Q: What does DFT-LDA give for SnAu₅ (C2/m)?
A: The calculated energy band gap is 0.00 eV.
Measurements on SnAu5 (R32) find a band gap of 0 eV (a metal, no gap).

Task: estimate the r²SCAN+D3(BJ) result for C₈O₄S₂ (Pnnm) (on the lattice of C8O4Se2).
Answer: calculated energy band gap 1.63 eV

Q: What does TM give for Ti4FeC2N3 (R3m)?
A: The calculated energy band gap is 0.00 eV.

Q: What does HSE give for Cr₂ZrSiC₄ (P3m1)?
A: The calculated energy band gap is 0.00 eV.

Q: What does PBEsol+SOC give for PdPt₂Ta (Pmmn)?
A: The calculated energy band gap is 0.00 eV.

Task: estimate the OFR2 result for Sn2BiScSe2S3 (Cm).
Answer: calculated energy band gap 0.68 eV

Q: What does BEEF-vdW give for Ir₅Rh₃ (I4̄m2) (on the lattice of Rh3Pt5)?
A: The calculated energy band gap is 0.00 eV.

Q: What does evGW@r²SCAN give for CaNa₂Br₄ (I4/mmm)?
A: The calculated energy band gap is 6.69 eV.